amorphous HfO2 with 6.7 OH per nm², reaction O-H* + Ru(EtCp)2 → O-Ru(EtCp)* + EtCpH (Ru(EtCp)2 = bis(ethylcyclopentadienyl)ruthenium) at a full inhibitor layer of 3-hexyne (bound by hexyne + H* → C6H11*; 2.5 per nm²), 1.19 nm² cell, gas at 10 Pa
functional: transition-state theory on r²SCAN+rVV10
remark: not checked against measurements; from a constrained structure, not a true saddle; one patch of a glass that a learned potential made; with estimated vibrations
Arrhenius activation energy of the reaction from the adsorbed state (250 °C): 2.62 eV
log10 of the prefactor of the reaction from the adsorbed state in s⁻¹ (250 °C): 12.5
log10 of the rate constant of the reaction from the adsorbed state in s⁻¹ (250 °C): -12.7
log10 of the reaction probability per collision (250 °C): -24.6

amorphous Al2O3 with 7.2 OH per nm², reaction O-H* + Mo(PhEt)2 → O-Mo(PhEt)(PhEt·H)* (Mo(PhEt)2 = bis(ethylbenzene)molybdenum), 2.22 nm² cell, gas at 10 Pa
functional: transition-state theory on optB88-vdW//r²SCAN+rVV10
remark: r2SCAN+rVV10 missed its lab check on sticking probabilities; a lower path may exist; one patch of a glass that a learned potential made; other bonds change too; the slab has a lower form
Arrhenius activation energy of the reaction from the adsorbed state (250 °C): 1.24 eV
log10 of the rate constant of the reaction from the adsorbed state in s⁻¹ (250 °C): 0.0
log10 of the reverse rate constant in s⁻¹ (250 °C): 2.8
log10 of the forward rate per site in s⁻¹, ignoring the reverse reaction (250 °C): -2.5

Si(100)-(2×1):H with one H per dimer atom, reaction Si-H* + Si2Cl6 → Si-Cl* + SiH(SiCl3)Cl2, 1.18 nm² surface unit cell, gas-phase pressure of 10 Pa
functional: transition-state theory on r²SCAN+rVV10
remark: this method missed its lab check on sticking probabilities
Arrhenius activation energy of the reaction from the adsorbed state (250 °C): 1.50 eV
log10 of the prefactor of the reaction from the adsorbed state in s⁻¹ (250 °C): 12.7
log10 of the rate constant of the reaction from the adsorbed state in s⁻¹ (250 °C): -1.7
log10 of the reverse rate constant in s⁻¹ (250 °C): -0.9
log10 of the reaction probability per collision (250 °C): -15.5

methylated amorphous SiO₂ with 2.8 Si-CH₃/nm² and 1.4 OH/nm² (model of SiOCH), reaction Ru(tmm)(CO)3 → Ru(tmm)(CO)2* + CO (Ru(tmm)(CO)3 = tricarbonyl(trimethylenemethane)ruthenium) at a full inhibitor layer of (dimethylamino)dimethyl(octyl)silane (bound by SiMe2(nOct)(NMe2) + H* → SiC10H23* + C2H7N; 0.7 per nm²), 1.45 nm² surface unit cell, gas-phase pressure of 10 Pa
functional: transition-state theory on HSE06-D3(BJ)//r²SCAN+rVV10
remark: not checked against measurements; one patch of a glass that a learned potential made; the slab may have a lower form; with estimated vibrations
Arrhenius activation energy of the reaction from the adsorbed state (250 °C): 1.97 eV
log10 of the rate constant of the reaction from the adsorbed state in s⁻¹ (250 °C): -5.9
log10 of the reverse rate constant in s⁻¹ (250 °C): 9.4
Arrhenius activation energy of desorption of the gaseous product (250 °C): 0.20 eV
log10 of the rate constant of desorption of the gaseous product in s⁻¹ (250 °C): 12.1
log10 of the reaction probability per collision (250 °C): -19.0

clean (0001) facet of Ru, reaction HfCp(NMe2)3 → C11H22HfN3* + H* (by C-H scission; HfCp(NMe2)3 = (cyclopentadienyl)tris(dimethylamido)hafnium) at a full inhibitor layer of CF3COOH (bound by CF3COOH → C2O2F3* + ½ H2; 6.3 per nm²), less one molecule per cell,, 1.57 nm² surface unit cell, gas-phase pressure of 10 Pa
functional: transition-state theory on rev-vdW-DF2//r²SCAN+rVV10
remark: not checked against measurements; the adsorbed precursor is ionized, so this holds only at about one per cell; with estimated vibrations
Arrhenius activation energy of the reaction from the adsorbed state (250 °C): 1.68 eV
log10 of the rate constant of the reaction from the adsorbed state in s⁻¹ (250 °C): -7.9

bare W(110), reaction HfCp(NMe2)3 → C11H22HfN3* + H* (by C-H scission; HfCp(NMe2)3 = (cyclopentadienyl)tris(dimethylamido)hafnium) at a full inhibitor layer of thiophene (bound by thiophene → C4H4S*; 2.7 per nm²), 1.48 nm² cell, gas at 10 Pa
functional: transition-state theory on r²SCAN+rVV10
remark: not checked against measurements; with estimated vibrations
Arrhenius activation energy of the reaction from the adsorbed state (250 °C): 1.00 eV
log10 of the prefactor of the reaction from the adsorbed state in s⁻¹ (250 °C): 8.2
log10 of the rate constant of the reaction from the adsorbed state in s⁻¹ (250 °C): -1.5
log10 of the reaction probability per collision (250 °C): -11.7

amorphous Si₃N₄ film surface with NH₂ and NH site densities of 4.3 and 4.3 nm⁻², respectively, reaction Si(nBu)(OH)3 → C4H11O3Si* + H* (by O-H scission, opening one of the surface's Si-N bonds; Si(nBu)(OH)3 = butyltrihydroxysilane), 1.16 nm² surface unit cell, gas-phase pressure of 10 Pa
functional: transition-state theory on r²SCAN+rVV10
remark: this method missed its lab check on sticking probabilities; crowded by its periodic images; its edge-sharing tetrahedra may be unusually reactive; one patch of a glass that a learned potential made; the slab has a lower form
Arrhenius activation energy of the reaction from the adsorbed state (250 °C): 1.04 eV
log10 of the prefactor of the reaction from the adsorbed state in s⁻¹ (250 °C): 12.3
log10 of the rate constant of the reaction from the adsorbed state in s⁻¹ (250 °C): 2.3
log10 of the reverse rate constant in s⁻¹ (250 °C): -2.7
log10 of the forward rate per site in s⁻¹, ignoring the reverse reaction (250 °C): -0.6

clean (111) facet of Cu, reaction [C4H9S]* + MoCl5 → Cl* + [C4H9S]MoCl4 at a full inhibitor layer of butanethiol (bound by BuSH → C4H9S* + ½ H2; 6.1 per nm²), less one molecule per cell,, 1.48 nm² surface unit cell, gas-phase pressure of 10 Pa
functional: transition-state theory on rev-vdW-DF2//r²SCAN+rVV10
remark: not checked against measurements; each molecule is taken to wait as the bound ion; from a constrained structure, not a true saddle; the adsorbed precursor is ionized, so this holds only at about one per cell; the top may be a constrained point on the way into the layer; with estimated vibrations
Arrhenius activation energy of the reaction from the adsorbed state (400 °C): 0.64 eV
log10 of the rate constant of the reaction from the adsorbed state in s⁻¹ (400 °C): 7.4

clean (110) facet of Mo, reaction C5H7O2* + H2 → Hacac + H* at a full inhibitor layer of acetylacetone (enol) (bound by Hacac → C5H7O2* + ½ H2; 3.3 per nm²), 1.54 nm² surface unit cell, gas-phase pressure of 10 Pa
functional: transition-state theory on rev-vdW-DF2//r²SCAN+rVV10
remark: r2SCAN+rVV10 missed its lab check on layers' densities and losses
Arrhenius activation energy of the reaction from the adsorbed state (250 °C): 0.74 eV
log10 of the rate constant of the reaction from the adsorbed state in s⁻¹ (250 °C): 2.2
log10 of the reverse rate constant in s⁻¹ (250 °C): 11.3
log10 of the reaction probability per collision (250 °C): -10.0

buckled-dimer p(2×2) phase of the clean (100) face of germanium, reaction Ge2H6 → GeH2(GeH3)* + H*, 1.28 nm² surface unit cell, gas-phase pressure of 10 Pa
functional: transition-state theory on r²SCAN+rVV10
remark: this method missed its lab check on sticking probabilities; a lower path may exist; with estimated vibrations
Arrhenius activation energy of the reaction from the adsorbed state (250 °C): 0.46 eV
log10 of the prefactor of the reaction from the adsorbed state in s⁻¹ (250 °C): 14.2
log10 of the rate constant of the reaction from the adsorbed state in s⁻¹ (250 °C): 9.7
log10 of the reverse rate constant in s⁻¹ (250 °C): -1.6
log10 of the forward rate per site in s⁻¹, ignoring the reverse reaction (250 °C): 3.1

bare TiN(100), reaction MoCl5 → MoCl4* + Cl* at a full inhibitor layer of benzenethiol (bound by PhSH → C6H5S* + ½ H2; 2.8 per nm²), less one molecule per cell,, 1.78 nm² cell, gas at 10 Pa
functional: transition-state theory on optB88-vdW//r²SCAN+rVV10
remark: not checked against measurements; an unconfirmed saddle; the inhibitors move aside, over an unknown barrier; with estimated vibrations
Arrhenius activation energy of the reaction from the adsorbed state (400 °C): 1.11 eV
log10 of the rate constant of the reaction from the adsorbed state in s⁻¹ (400 °C): 4.9
log10 of the reverse rate constant in s⁻¹ (400 °C): 9.8
log10 of the forward rate per site in s⁻¹, ignoring the reverse reaction (400 °C): 4.0

a-Ta₂O₅ with a surface OH coverage of 4.7 per nm², reaction [C6H5N]H* + MoO2Cl2 → [C6H5N]MoOCl2(OH)* at a full inhibitor layer of aniline (bound by aniline + OH* → C6H6N* + H2O; 3.9 per nm²), 1.27 nm² surface unit cell, gas-phase pressure of 10 Pa
functional: transition-state theory on rev-vdW-DF2//r²SCAN+rVV10
remark: not checked against measurements; one patch of a glass that a learned potential made; the slab has a lower form; with estimated vibrations
Arrhenius activation energy of the reaction from the adsorbed state (400 °C): 1.50 eV
log10 of the rate constant of the reaction from the adsorbed state in s⁻¹ (400 °C): -0.4
log10 of the reverse rate constant in s⁻¹ (400 °C): 8.4
log10 of the forward rate per site in s⁻¹, ignoring the reverse reaction (400 °C): -10.5

clean (111) facet of Pt, reaction Mo(cht)(CO)3 → C10H7MoO3* + H* (by C-H scission; Mo(cht)(CO)3 = tricarbonyl(cycloheptatriene)molybdenum), 1.07 nm² surface unit cell, gas-phase pressure of 10 Pa
functional: transition-state theory on r²SCAN+rVV10
remark: this method missed its lab check on sticking probabilities; a lower, reacted state exists; crowded by its periodic images; its electronic state is in doubt; the adsorbed molecule has a nearly broken bond
Arrhenius activation energy of the reaction from the adsorbed state (250 °C): 1.07 eV
log10 of the prefactor of the reaction from the adsorbed state in s⁻¹ (250 °C): 14.0
log10 of the rate constant of the reaction from the adsorbed state in s⁻¹ (250 °C): 3.7

amorphous WO₃ with 4.1 OH/nm² (model of the native oxide on W), reaction MoCl5 → MoCl4* + Cl* at a full inhibitor layer of (dimethylamino)trimethylsilane (bound by SiMe3(NMe2) + H* → SiC3H9* + C2H7N; 2.7 per nm²), less one molecule per cell,, 1.46 nm² surface unit cell, gas-phase pressure of 10 Pa
functional: transition-state theory on r²SCAN+rVV10
remark: not checked against measurements; from a constrained structure, not a true saddle; one patch of a glass that a learned potential made; with estimated vibrations
Arrhenius activation energy of the reaction from the adsorbed state (400 °C): 0.38 eV
log10 of the prefactor of the reaction from the adsorbed state in s⁻¹ (400 °C): 13.2
log10 of the rate constant of the reaction from the adsorbed state in s⁻¹ (400 °C): 10.4
log10 of the reverse rate constant in s⁻¹ (400 °C): 9.5
log10 of the forward rate per site in s⁻¹, ignoring the reverse reaction (400 °C): 3.1

AlN(0001) surface terminated by NH₂ on three quarters of the top Al and by NH₃ on the remaining quarter, reaction N-H* + Hf(NMe2)4 → N-Hf(NMe2)3* + HNMe2 (Hf(NMe2)4 = tetrakis(dimethylamido)hafnium), 1.00 nm² surface unit cell, gas-phase pressure of 10 Pa
functional: transition-state theory on rev-vdW-DF2//r²SCAN+rVV10
remark: this method missed its lab check on sticking probabilities; crowded by its periodic images; the polar slab has an unscreened field
Arrhenius activation energy of the reaction from the adsorbed state (250 °C): 0.70 eV
log10 of the rate constant of the reaction from the adsorbed state in s⁻¹ (250 °C): 4.4
log10 of the reaction probability per collision (250 °C): -10.8

amorphous TiO2 with 4.1 OH per nm², reaction O-H* + Ti(NMe2)4 → O-Ti(NMe2)3* + HNMe2 (Ti(NMe2)4 = tetrakis(dimethylamido)titanium) at a full inhibitor layer of aniline (bound by aniline + OH* → C6H6N* + H2O; 2.7 per nm²), 1.46 nm² cell, gas at 10 Pa
functional: transition-state theory on optB88-vdW//r²SCAN+rVV10
remark: not checked against measurements; one patch of a glass that a learned potential made; the top may be a constrained point on the way into the layer; with estimated vibrations
Arrhenius activation energy of the reaction from the adsorbed state (250 °C): 0.61 eV
log10 of the rate constant of the reaction from the adsorbed state in s⁻¹ (250 °C): 2.2
log10 of the reaction probability per collision (250 °C): -3.0